DFT results

Crystal, Symmetry, Case, Theory, Remark, Ballistic-limit conductance (chemical potential shift Δμ = -0.2 eV) [G₀], Ballistic-limit conductance (chemical potential shift Δμ = -0.1 eV) [G₀], Ballistic-limit conductance (chemical potential shift Δμ = +0.1 eV) [G₀], Ballistic-limit conductance (chemical potential shift Δμ = +0.2 eV) [G₀]
AlNb3, "Pm-3n, no. 223", "unsupported nanowire of diameter 0.58 nm with its axis along [110], made, 11 atoms per repeat, as Al3Nb8, 300 K, current along the wire", PBEsol + non-self-consistent spin-orbit coupling on rescaled r2SCAN geometries, "not checked against measurements; partly reconstructed from the ideal cut; functionals differ widely on its moments; very sensitive to the Fermi level; run without spin, though it may be magnetic", 0.926, 0.565, 1.13, 1.05
HfN, "Fm-3m, no. 225", "unsupported nanowire of diameter 0.8 nm with its axis along [110], made, 14 atoms per repeat, as Hf7N7, 300 K, current along the wire", DFT (r2SCAN), "not checked against measurements; magnetic here, unlike the bulk, perhaps spuriously; another spin state competes", 1.51, 1.38, 1.70, 2.29
Al2Au, "Fm-3m, no. 225", "unsupported nanowire of diameter 0.59 nm with its axis along [100], made, 9 atoms per repeat, as Al6Au3, 300 K, current along the wire", PBEsol + non-self-consistent spin-orbit coupling on rescaled r2SCAN geometries, "not checked against measurements; partly reconstructed from the ideal cut; run without spin, though it may be magnetic", 1.47, 1.60, 2.63, 2.01